DFT results

Crystal; Symmetry; Case; Method; Remark; Result
Ba6CoIn2Ta3O18; R-3m, rhombohedral; -; r2SCAN+rVV10; -; magnetic moment 0.00 μB per atom
barium niobium oxide (Ba5Nb3O11); P4/mmm, tetragonal; -; r²SCAN; -; bulk modulus 135 GPa
titanium vanadium oxide (Ti2VO6); Pmn21, orthorhombic; -; r2SCAN+U; -; bulk modulus 189 GPa
MgSb4O11(1 1 -1) surface; C2, monoclinic; -; r²SCAN; may be polar; surface energy 1.35 J/m²
(NO)(PF6); P-1; (20-1) surface; r2SCAN+rVV10; -; surface energy 0.17 J/m²
Li2CuTiO4; C2/m; -; a learned potential, harmonic, on a structure that the potential relaxed and DFT didn't; -; "lowest optical phonon at Γ (negative if imaginary) by a learned potential -36 cm⁻¹; highest phonon at Γ without the LO shift by a learned potential 654 cm⁻¹; lowest phonon among the waves that double the cell (negative if imaginary) by a learned potential -36 cm⁻¹; most imaginary phonon (negative, or 0 if there is none) by a learned potential -36 cm⁻¹; top of the phonon spectrum by a learned potential 766 cm⁻¹"
zircon-type ScVO4; I41/amd, tetragonal; -; r2SCAN+rVV10; -; formation energy -3.18 eV per atom
RbTlCr2V6O16; P1; -; r2SCAN+U; the magnetic order is undecided; magnetic moment 0.46 μB per atom